1. cubic Nb3Ru4Al8 [Fm-3m]: DFT (r2SCAN) theoretical energy band gap 0.00 eV
2. triclinic Ag15Cd8ZnGe7BSe32 [P1]: DFT (PBEsol) crystal density 5.79 g/cm3, energy relative to competing phases 35 meV/atom, DOS at the Fermi level 0.01 per eV per atom
3. orthorhombic lutetium monosilicide (LuSi) [Pnma]: DFT (r2SCAN) shear elastic modulus 78 GPa, E 185 GPa
4. Al2SbP [P-4m2], (110) surface: r2SCAN+rVV10 surface formation energy 1.04 J/m^2
5. monoclinic K5AgPb3I12 [Pm]: HSEsol crystal density 4.11 g/cm3, energy relative to competing phases 20 meV/atom
6. rhombohedral iron monoaluminide (FeAl) [R-3m], (10-10)-oriented surface: DFT (r2SCAN) workfunction 4.40 eV
7. monoclinic tantalum triselenide (TaSe3) [P21/m], (001)-oriented surface: r2SCAN+D4 surface formation energy 0.22 J/m^2
8. rhombohedral BiRhO3 [R-3]: HSE06+D3 net spin moment 0.00 Bohr magnetons per atom
9. tetragonal potassium pentafluoroaluminate (K2AlF5) [P4/mmm]: DFT (r2SCAN) net spin moment 0.00 Bohr magnetons per atom
10. orthorhombic Zn2ScTi2NbO10 [Pbcm], ion: O, by: vacancy, directions: 1: a search for hops corrected in HSE06 (with a learned potential, which alone relaxed some or all structures) (remark: here with no correction for the supercell's size) HSE06 hybrid-functional diffusion barrier of oxygen vacancies along the easiest route 0.29 eV
11. monoclinic Li3YIn2S6 [C2/m]: HSE06+D3 ΔH_f -1.44 eV atom⁻¹
12. orthorhombic Mn2Pt5Cu [Cmmm], neutral Mn vacancy: DFT (r2SCAN) ΔM_tot per vacancy -4.84 μB
13. monoclinic Sr3Ge2Sb4 [Cc]: DFT (r2SCAN) clamped-ion permittivity ε_∞ computed with the r2SCAN functional 11.94
14. ScAl7O12 [R3]: DFT (r2SCAN) bulk modulus B 243 GPa
15. tetragonal titania (TiO2) [I4/mmm]: DFT (r2SCAN) (remark: no self-trapped carrier was found) self-trapping energy E_ST for electrons 0.00 eV
16. Ca5P3 [P63/mcm], (0001) surface: DFT (r2SCAN) r2SCAN molecular adsorption energy of CH4 -0.25 eV
17. tetragonal zinc cyanamide (ZnCN2) [I-4m2]: hybrid DFT (HSE06) ΔH_f -0.09 eV atom⁻¹
18. orthorhombic Ru4Ga3Ge [Pmmm], (001)-oriented surface: RPA, on RPBE's structures CO adsorption energy (RPA) -1.77 eV
19. CaMgS2 [Fd-3m]: r2SCAN+rVV10, without spin-orbit coupling, at 300 K electron density-of-states effective mass 0.47 m0, hole density-of-states effective mass 2.31 m0
20. hexagonal Al8CO4N4 [P63mc]: DFT (r2SCAN) crystal density 3.33 g/cm3, energy of cohesion 5.88 eV atom⁻¹, DOS at the Fermi level 0.018 per eV per atom
21. hexagonal NaNbSe2 [P63/mmc]: the study of doping limits (r2SCAN+rVV10, against HSE06's band edges) p-type pinning energy relative to the VBM -2.69 eV, n-type Fermi-level limit below E_C 0.56 eV
22. trigonal Hf18C14Bi6NI [P31m]: DFT (r2SCAN) V/N 17.6 Å3/atom
23. rhombohedral CsKSn2O3 [R-3m], (10-17)-oriented surface: DFT (r2SCAN) surface formation energy 0.34 J/m^2
24. orthorhombic Be2WMoN4 [Pmn21]: DFT (r2SCAN) crystal density 8.32 g/cm3, energy relative to competing phases -3 meV/atom, energy of cohesion 5.96 eV atom⁻¹